First-principles data

r²SCAN + spin-orbit coupling gives Rb7Au3O2 (rubidium gold oxide) (I4/mmm) a valence spin splitting of 0.00 meV, a valence spin splitting coefficient α of 0.00 eV Å, a conduction spin splitting of 0.00 meV and a conduction spin splitting coefficient α of 0.00 eV Å.